First-principles data

[TASK] Al₄Ga₃InP₈ in R3m: mean electron effective mass = 0.38 electron masses
[MVS] La2In3AgS8 in Imm2: mean electron effective mass = 0.21 electron masses
[AM05] ScZn₂LiO₄ in I4̄2m: mean electron effective mass = 0.41 electron masses
[optB88-vdW] LiGaS2 in I-42d: mean electron effective mass = 0.34 electron masses